HSE06 predicts that Mg-site Er (4-fold site) in trigonal Mg3Nb6O11 (space group P-3m1) (site fraction 1/6) (remark: doubtful) has a net spin magnetisation per cell of 2.5 μB and a largest atomic spin magnetic moment of 2.950 μB.
PBEsol+SOC gives Cl-site S in cubic CsVCl6 (space group F-43m) (site fraction 1/24) a net spin magnetisation per cell of 0.990 μB, a largest atomic spin magnetic moment of 0.269 μB and a largest orbital moment magnitude on any atom of 0.020 μB.
GGA-PBEsol gives a neutral As monovacancy (next to 2 Ga and 2 In) in orthorhombic In3Ga5P5As3 (space group Pmm2) (32 atoms per supercell) (remark: doubtful) a net spin magnetisation per cell of 0.333 μB and a largest atomic spin magnetic moment of 0.029 μB.
mBJ gives Pb substituting for Y (6-fold site) in X2-Y2SiO5 (space group C2/c) (1 in 8) a net spin magnetisation per cell of 1 μB and a largest atomic spin magnetic moment of 0.258 μB.
GGA-PBEsol predicts that Cr substituting for Zr in reidite (ZrSiO4) (space group I41/a) (1 in 8) has a net spin magnetisation per cell of 2 μB and a largest atomic spin magnetic moment of 1.896 μB.
r²SCAN+rVV10 predicts that Cu-site Ni in tetragonal CuPN2 (space group I-42d) (site fraction 1/16) has a net spin magnetisation per cell of 1 μB and a largest atomic spin magnetic moment of 0.882 μB.
TM predicts that Al-site Co in CaTi2O4-type MgAl2O4 (site fraction 1/20) has a net spin magnetisation per cell of 4 μB and a largest atomic spin magnetic moment of 2.960 μB.
HSE06 predicts that Nb-site Sn (site 1 of 2) in trigonal Ta3Nb2V2N7 (space group P3m1) (12.5% Sn doping) (remark: doubtful) has a net spin magnetisation per cell of 0.000 μB and a largest atomic spin magnetic moment of 0.001 μB.